Au5InGa in P4/mmm, No. 123; DFT-r2SCAN; first-neighbor distance r(Au–Ga) 2.62 Å; nearest-neighbour Au–Au distance 2.96 Å; first-neighbor distance r(Au–In) 2.96 Å
V3Co5 in Cmmm, No. 65; DFT-r2SCAN; absorptive part of the interband relative permittivity at 0.5 eV 48; absorptive part of the interband relative permittivity at 0.75 eV 42; absorptive part of the interband relative permittivity at 1 eV 41; absorptive part of the interband relative permittivity at 1.25 eV 36; absorptive part of the interband relative permittivity at 1.5 eV 40; absorptive part of the interband relative permittivity at 2 eV 37
K4Sr2SnP4 in Cc, No. 9; r2SCAN+rVV10; potassium 3p occupation number per atom 6.0; centre of gravity of the occupied K 3p states with respect to the top of the valence band -14.19 eV; tin 5s occupation number per atom 1.2; centre of gravity of the occupied Sn 5s states with respect to the top of the valence band -7.76 eV; tin 5p occupation number per atom 2.4; phosphorus 3p occupation number per atom 4.6
Ti4IrAg in P4/mmm, No. 123, Mössbauer signal from 193Ir nuclei; DFT-r2SCAN; Ir Mössbauer shift δ (w.r.t. Ir metal) 1.46 mm/s
HfTiRh6 in P4/mmm; DFT-r2SCAN; elastic tensor component C11 439 GPa; elastic tensor component C12 109 GPa; elastic tensor component C13 190 GPa; elastic tensor component C33 360 GPa; elastic tensor component C44 169 GPa; elastic tensor component C66 89.2 GPa
BaGaAl in P-6m2, No. 187; DFT-r2SCAN; volume dependence of the magnetic moment, ∂ln m/∂ln V -2.07; B 39.0 GPa
Sr3SnRuO7 in I4mm, No. 107; DFT-r2SCAN; oxygen 2p occupation number per atom 5.2; occupied O 2p band center relative to the Fermi level -3.80 eV
C24H22N4O6 in P-1, No. 2; r2SCAN+rVV10; electron effective mass for density of states calculations 4.7 m0; effective density of states at the conduction band edge at 300 K 2.5e+20 cm^-3; energy difference between the first and second conduction bands 1.06 eV; hole effective mass mp* 22 m0; valence-band density-of-states effective mass 11 m0; valence-band effective DOS at 300 K 9.5e+20 cm^-3
Y2InGa2 in P4/mbm, No. 127; DFT-r2SCAN; gallium 4s occupation number per atom 1.1; occupied Ga 4s band center relative to the Fermi level -6.49 eV; gallium 4p occupation number per atom 2.3; occupied Ga 4p band center relative to the Fermi level -2.33 eV
Cu2SnGeAs4 in I-4; DFT-r2SCAN; real part of the relative permittivity at 633 nm 2.8; Im(ε) at 633 nm 7.0
RuPt in P4/nmm; DFT-r2SCAN; plasma frequency ωp 7.43 eV; rms electron group velocity at EF 6.05 ×10⁵ m/s; interconnect figure of merit ρλ 5.69 ×10⁻¹⁶ Ω m²; lowest free-carrier plasma energy 5.61 eV; maximum Drude plasma frequency 8.19 eV; resistivity scaling figure of merit ρλ for the best axis 4.64 ×10⁻¹⁶ Ω m²
Ca2AuAs2 in C2/m; DFT-r2SCAN; Fermi-level density of states 0.048 per eV per atom
ScFeAl5 in P4/mmm; DFT-r2SCAN; volume dependence of the magnetic moment, ∂ln m/∂ln V 2.20; B 97.2 GPa
Gd3Cu2Ge4 in C2/m; DFT-r2SCAN; plasma frequency ωp 3.01 eV; rms electron group velocity at EF 4.94 ×10⁵ m/s; interconnect figure of merit ρλ 28.6 ×10⁻¹⁶ Ω m²; lowest free-carrier plasma energy 2.27 eV; maximum Drude plasma frequency 3.45 eV; resistivity scaling figure of merit ρλ for the best axis 22.3 ×10⁻¹⁶ Ω m²
Pb2MnPaS5 in Cmc21, No. 36; DFT-r2SCAN; energy above the convex hull 40 meV/atom; atomisation energy per atom 4.48 eV atom⁻¹; density 6.35 g/cm3; E_form (SOC) -1.094 eV atom⁻¹
AgGa14Al in P4/mmm, No. 123; DFT-r2SCAN; Fermi-level density of states 0.33 per eV per atom
Na3FeS3 in P21/c, No. 14; r2SCAN shifted to the HSE06 gap; refractive index n (λ → ∞) 2.08; electronic dielectric constant 4.34; n(589 nm) 2.24; optical anisotropy Δn in the long-wavelength limit 0.061; Δn at 589 nm 0.081; Abbe's number 6.9
Cs2Co(SO4)2·6H2O in P21/c, No. 14; DFT-HSE06; calculated lowest direct bandgap 5.11 eV
La2Co3 in Cmce; DFT-r2SCAN; volume dependence of the magnetic moment, ∂ln m/∂ln V 0.91; B 63.3 GPa
HgVO3 in P-1; r2SCAN+rVV10 shifted to the HSE06 gap; index of refraction at 589 nm for light polarized 43° from the c-axis 2.40; refractive index at 589 nm in a direction 29° from the a axis 2.51; index of refraction at 46° to the b-axis for a wavelength of 589 nm 2.85
Rb2BaO2 in P21/c; r2SCAN+rVV10; band-gap shift per unit pressure 192 meV/GPa; calculated volumetric deformation potential of the energy gap -4.80 eV; calculated derivative of the smallest direct gap with respect to ln V -4.98 eV; B 25.0 GPa
Sr2MgPt4Sn3 in P-4m2, No. 115; DFT-r2SCAN; ρλ along the worst axis 23.7 ×10⁻¹⁶ Ω m²
TaGa2Al in I4/mmm, No. 139; DFT-r2SCAN; absorptive part of the interband relative permittivity at 0.5 eV 8.9; absorptive part of the interband relative permittivity at 0.75 eV 9.0; absorptive part of the interband relative permittivity at 1 eV 11; absorptive part of the interband relative permittivity at 1.25 eV 13; absorptive part of the interband relative permittivity at 1.5 eV 23; absorptive part of the interband relative permittivity at 2 eV 23
AgGa5Al6 in C2/m, No. 12; DFT-r2SCAN; Vzz(Ag) -2.80 ×10²¹ V/m²; EFG asymmetry parameter η at the Ag site 0.07